r²SCAN on r²SCAN+rVV10 geometries predicts that a Cl atom (bonded to Ta, and to Si of the surface; one of 2 alike) of intact adsorbed TaCl5 on bare Si(100) slab with p(2×2) dimer buckling (coverage 0.85 per nm²) (remark: partly dissociated, with a bond stretched by over 18%; at best metastable, as a reacted form is lower) has a net Bader charge of the chlorine atom in the ground state of -0.70 e, a Q_Bader of Cl (final state, incl. core-hole charge) of -0.06 e, a screening electrons gained by the adsorbate with the core hole (Bader count, which overstates charge transfer) of 0.27 and a full span of initial-state Cl 2p3/2 XPS shifts within the set of like atoms (highest − lowest) of 0.20 eV. r²SCAN on r²SCAN+rVV10 geometries gives a Cl atom (bonded to 3 Mo of the surface; one of 2 alike) of reacted Si2Cl6 (split into Cl4Si2 (on O) and 2 × Cl (on Mo)) on (110) surface of molybdenum with a 2×1 superstructure of oxygen in threefold hollows at half-monolayer coverage (coverage 0.89 per nm²) (remark: other products may be lower) a net Bader charge of the chlorine atom in the ground state of -0.55 e, a Q_Bader of Cl (final state, incl. core-hole charge) of -0.04 e, a screening electrons gained by the adsorbate with the core hole (Bader count, which overstates charge transfer) of 0.52 and a full span of initial-state Cl 2p3/2 XPS shifts within the set of like atoms (highest − lowest) of 0.28 eV. r²SCAN on r²SCAN+rVV10 geometries predicts that a Cl atom (bonded to Hf, and to In of the surface) of intact adsorbed HfCl4 on bare a-InGaZnO₄ surface (coverage 0.86 per nm²) (remark: one small patch, and a learned potential made the glass) has a net Bader charge of the chlorine atom in the ground state of -0.65 e, a Q_Bader of Cl (final state, incl. core-hole charge) of 0.03 e and a screening electrons gained by the adsorbate with the core hole (Bader count, which overstates charge transfer) of 0.22. r²SCAN on r²SCAN+rVV10 geometries predicts that a Cl atom (bonded to 3 Ir of the surface) of the adsorbed product of the step TaCl5 → TaCl4* + Cl* on clean Ir(111) surface (coverage 0.98 per nm²) (remark: the product may have lower forms) has a net Bader charge of the chlorine atom in the ground state of -0.36 e, a Q_Bader of Cl (final state, incl. core-hole charge) of 0.01 e and a screening electrons gained by the adsorbate with the core hole (Bader count, which overstates charge transfer) of 0.69. r²SCAN on r²SCAN+rVV10 geometries gives a Cl atom (bonded to Zr, and to Al of the surface; one of 4 alike) of intact adsorbed ZrCl4 on clean AlN(101̄0) surface (coverage 1.08 per nm²) a net Bader charge of the chlorine atom in the ground state of -0.77 e, a Q_Bader of Cl (final state, incl. core-hole charge) of -0.03 e, a screening electrons gained by the adsorbate with the core hole (Bader count, which overstates charge transfer) of 0.22 and a full span of initial-state Cl 2p3/2 XPS shifts within the set of like atoms (highest − lowest) of 0.13 eV. r²SCAN on r²SCAN+rVV10 geometries gives a Cl atom (bonded to Zr) of intact adsorbed ZrCl4 on bare monoclinic HfO2(-111) (coverage 0.76 per nm²) (remark: partly dissociated, with a bond stretched by over 18%) a net Bader charge of the chlorine atom in the ground state of -0.61 e, a Q_Bader of Cl (final state, incl. core-hole charge) of 0.10 e and a screening electrons gained by the adsorbate with the core hole (Bader count, which overstates charge transfer) of 0.26. r²SCAN on r²SCAN+rVV10 geometries gives a Cl atom (bonded to Ge; Cl-Ge 2.13 Å; one of 3 alike) of intact adsorbed GeCl4 on amorphous Al2O3 with 7.2 OH per nm² (coverage 0.90 per nm²) (remark: one small patch, and a learned potential made the glass; the surface is metastable, as it has a lower form; a bond of the surface opens) a net Bader charge of the chlorine atom in the ground state of -0.51 e, a Q_Bader of Cl (final state, incl. core-hole charge) of 0.15 e, a screening electrons gained by the adsorbate with the core hole (Bader count, which overstates charge transfer) of 0.12 and a full span of initial-state Cl 2p3/2 XPS shifts within the set of like atoms (highest − lowest) of 0.11 eV. r²SCAN on r²SCAN+rVV10 geometries gives a Cl atom (in Cl3H2MoN; bonded to Mo; accepting 2 H bonds from O) of the adsorbed product of the step O-MoCl4* + NH3 → O-MoCl3(NH2)* + HCl (earlier: MoCl5 binds at O-H and loses Cl as HCl) on (101) face of alpha-cristobalite SiO₂ carrying 4.9 hydroxyls per square nanometre as single silanols (coverage 0.61 per nm²) (remark: the product may have lower forms) a net Bader charge of the chlorine atom in the ground state of -0.59 e, a Q_Bader of Cl (final state, incl. core-hole charge) of 0.06 e and a screening electrons gained by the adsorbate with the core hole (Bader count, which overstates charge transfer) of 0.15. r²SCAN on r²SCAN+rVV10 geometries gives a Cl atom (in Cl2MoO; bonded to Mo, and to Co of the surface) of reacted MoOCl4 (split into Cl2MoO (on Co) and 2 × Cl (on Co)) on clean Co(0001) surface (coverage 1.19 per nm²) (remark: other products may be lower) a net Bader charge of the chlorine atom in the ground state of -0.52 e, a Q_Bader of Cl (final state, incl. core-hole charge) of -0.02 e and a screening electrons gained by the adsorbate with the core hole (Bader count, which overstates charge transfer) of 0.78. r²SCAN on r²SCAN+rVV10 geometries predicts that a Cl atom (bonded to 3 Ru of the surface; one of 2 alike) of reacted GaCl3 (split into ClGa (on Ru) and 2 × Cl (on Ru)) on clean Ru(0001) surface (coverage 0.99 per nm²) (remark: other products may be lower) has a net Bader charge of the chlorine atom in the ground state of -0.46 e, a Q_Bader of Cl (final state, incl. core-hole charge) of -0.02 e and a screening electrons gained by the adsorbate with the core hole (Bader count, which overstates charge transfer) of 0.61. r²SCAN on r²SCAN+rVV10 geometries gives a Cl atom (bonded to B; accepting an H bond from O; one of 3 alike) of intact adsorbed BCl3 on O-terminated TiN(111) (1 ML of O on the sites of the next N layer, with H on one third of the O atoms) (coverage 1.08 per nm²) (remark: an idealized termination) a net Bader charge of the chlorine atom in the ground state of -0.68 e, a Q_Bader of Cl (final state, incl. core-hole charge) of 0.02 e and a screening electrons gained by the adsorbate with the core hole (Bader count, which overstates charge transfer) of 0.27. r²SCAN on r²SCAN+rVV10 geometries gives a Cl atom (bonded to Si, and to Ni of the surface) of intact adsorbed SiH3Cl on clean NiSi(010) surface (indexed in Pnma with b as the shortest axis) (coverage 0.89 per nm²) (remark: the thin slab distorts; the surface is metastable, as it has a lower form; partly dissociated, with a bond stretched by over 18%; at best metastable, as a reacted form is lower) a net Bader charge of the chlorine atom in the ground state of -0.64 e, a Q_Bader of Cl (final state, incl. core-hole charge) of -0.04 e and a screening electrons gained by the adsorbate with the core hole (Bader count, which overstates charge transfer) of 0.65. r²SCAN on r²SCAN+rVV10 geometries gives a Cl atom (in Cl3MoO; bonded to Mo) of reacted MoOCl4 (split into Cl3MoO (on Cu) and Cl (on Cu)) on bare Cu(111) (coverage 1.14 per nm²) (remark: other products may be lower) a net Bader charge of the chlorine atom in the ground state of -0.51 e. r²SCAN on r²SCAN+rVV10 geometries gives a Cl atom (bonded to Hf, and to Zr of the surface; one of 2 alike) of intact adsorbed HfCl4 on bare monoclinic ZrO2(-111) (coverage 0.75 per nm²) (remark: partly dissociated, with a bond stretched by over 18%) a net Bader charge of the chlorine atom in the ground state of -0.69 e, a Q_Bader of Cl (final state, incl. core-hole charge) of 0.04 e, a screening electrons gained by the adsorbate with the core hole (Bader count, which overstates charge transfer) of 0.22 and a full span of initial-state Cl 2p3/2 XPS shifts within the set of like atoms (highest − lowest) of 0.33 eV.